Simulation summary

1. Ti₃C₂Si (P6₃/mmc): DFT-PBEsol a 3.042 Å, lattice parameter c 17.58 Å [measured: a = 3.06, c = 17.69 Å]
2. MgPd2Cu, (110) film, about 11 Å thick: DFT-PBEsol a 4.295 Å, b-axis lattice constant 6.074 Å, mean distance to the closest neighbouring atom 2.593 Å, thickness between the outermost atoms 8.918 Å